{"formula": "gaseous SiF3(OEt)⁻", "case": "doublet, anion of: ethoxytrifluorosilane", "xc": "ωB97X-D3(BJ)", "remark": "the ion is at best metastable", "shortest Si-F distance (center to ligand) [Å]": 1.639, "longest Si-F distance (center to ligand) [Å]": 1.690, "Si-O distance [Å]": 1.741, "smallest F-Si-F angle [degrees]": 94, "largest F-Si-F angle [degrees]": 105, "smallest F-Si-O angle [degrees]": 92}
{"formula": "gaseous SiF3(O2CH)⁺", "case": "doublet, cation of: trifluoro(formato)silane", "xc": "ωB97X-D3(BJ)", "shortest Si-F distance (center to ligand) [Å]": 1.544, "longest Si-F distance (center to ligand) [Å]": 1.556, "shortest Si-O distance (center to ligand) [Å]": 1.740, "longest Si-O distance (center to ligand) [Å]": 3.170, "smallest F-Si-F angle [degrees]": 114, "largest F-Si-F angle [degrees]": 115}
{"formula": "gaseous SiF3(OMe)⁻", "case": "doublet, anion of: trifluoro(methoxy)silane", "xc": "ωB97X-D3(BJ)", "remark": "the ion is at best metastable", "shortest Si-F distance (center to ligand) [Å]": 1.639, "longest Si-F distance (center to ligand) [Å]": 1.690, "Si-O distance [Å]": 1.740, "smallest F-Si-F angle [degrees]": 94, "largest F-Si-F angle [degrees]": 105, "smallest F-Si-O angle [degrees]": 92}
{"formula": "gaseous SiF4(NHMe2)⁺", "case": "doublet, in loosely held pieces, cation of: (dimethylamine)tetrafluorosilicon", "xc": "ωB97X-D3(BJ)", "shortest Si-F distance [Å]": 1.558, "Si-N distance [Å]": 4.499}
{"formula": "gaseous SiF3(O2CH)⁻", "case": "doublet, anion of: trifluoro(formato)silane", "xc": "ωB97X-D3(BJ)", "shortest Si-F distance (center to ligand) [Å]": 1.626, "longest Si-F distance (center to ligand) [Å]": 1.654, "shortest Si-O distance (center to ligand) [Å]": 1.716, "longest Si-O distance (center to ligand) [Å]": 1.813, "smallest F-Si-F angle [degrees]": 94, "largest F-Si-F angle [degrees]": 110}
{"formula": "gaseous SiF3(OCH2CF3)⁻", "case": "doublet, anion of: trifluoro(2,2,2-trifluoroethoxy)silane", "xc": "ωB97X-D3(BJ)", "remark": "the ion is at best metastable", "shortest Si-F distance (center to ligand) [Å]": 1.645, "longest Si-F distance (center to ligand) [Å]": 1.707, "Si-O distance [Å]": 1.705, "smallest F-Si-F angle [degrees]": 93, "largest F-Si-F angle [degrees]": 166, "smallest F-Si-O angle [degrees]": 93}
{"formula": "gaseous SiF3(OPh)⁻", "case": "doublet, anion of: trifluoro(phenoxy)silane", "xc": "ωB97X-D3(BJ)", "remark": "the ion is at best metastable", "shortest Si-F distance (center to ligand) [Å]": 1.632, "longest Si-F distance (center to ligand) [Å]": 1.681, "Si-O distance [Å]": 1.794, "smallest F-Si-F angle [degrees]": 95, "largest F-Si-F angle [degrees]": 105, "smallest F-Si-O angle [degrees]": 90}
{"formula": "gaseous SiF3(SH)⁻", "case": "doublet, in loosely held pieces, anion of: trifluoro(sulfanyl)silane", "xc": "ωB97X-D3(BJ)", "shortest Si-F distance [Å]": 1.613, "Si-S distance [Å]": 1.999}
{"formula": "gaseous SiF3(acac)⁺", "case": "doublet, rearranged, cation of: (acetylacetonato)trifluorosilane", "xc": "ωB97X-D3(BJ)", "shortest Si-F distance [Å]": 1.559, "shortest Si-O distance [Å]": 1.687}
{"formula": "gaseous SiF3(hfac)⁺", "case": "doublet, rearranged, cation of: trifluoro(hexafluoroacetylacetonato)silane", "xc": "ωB97X-D3(BJ)", "shortest Si-F distance [Å]": 1.547, "shortest Si-O distance [Å]": 1.735}